{"compound": "orthorhombic Al₅Hf", "space_group": "Cmmm", "system": "+2% strain along the [001] axis, no transverse cell relaxation", "method": "DFT (r2SCAN)", "remark": "without LO-TO splitting", "highest optical phonon frequency at Γ [cm^-1]": 314}
{"compound": "tetragonal AlCd₂NaS₄", "space_group": "I4̄2m", "method": "DFT (LDA)", "calculated minimum direct energy gap [eV]": 1.769}
{"compound": "cubic CdFeCs₂C₆N₆", "space_group": "Fm3̄m", "system": "8 GPa", "method": "DFT (r2SCAN)", "calculated bandgap [eV]": 5.02}
{"compound": "rhombohedral Mo₃V₃Si₂", "space_group": "R32", "method": "hybrid DFT (HSE06)", "ΔE_f [eV atom⁻¹]": -0.55}
{"compound": "Ta5Ru", "space_group": "Cmmm", "method": "DFT (LDA)", "electronic DOS in a window of about ±0.2 eV centered on the Fermi energy [states/eV per atom]": 0.797}
{"compound": "trigonal AlBNP", "space_group": "P3m1", "system": "(0001) plane strained biaxially by +1.5%, remaining dimensions unchanged", "method": "HSE12s", "calculated bandgap [eV]": 2.14}
{"compound": "trigonal Ga₂Pd₂ScBa", "space_group": "P3̄m1", "system": "at the lattice parameters of BaYPd₂Ga₂", "method": "DFT (PBEsol)", "electronic DOS in a window of about ±0.2 eV centered on the Fermi energy [states/eV per atom]": 0.775, "direction-averaged Drude plasma frequency [eV]": 3.669, "intraband plasma frequency ω_p (E ∥ ab) [eV]": 4.097, "ρ_0λ averaged over transport directions [10⁻¹⁶ Ω m²]": 15.38, "ρλ figure of merit for basal-plane transport [10⁻¹⁶ Ω m²]": 13.13, "c-axis resistivity–mean free path product [10⁻¹⁶ Ω m²]": 23.41}
{"compound": "hexagonal Zn₂Au₃Sr", "space_group": "P6/mmm", "method": "DFT (PBEsol)", "K_0 [GPa]": 95}